Simulation summary

orthorhombic MgO4Zn3 (space group Cmmm), -3.6% axial strain in the [100] direction by DFT-r2SCAN -> longest O–neighbour distance in the first coordination sphere 2.211 angstrom, average lateral strain 1.109 %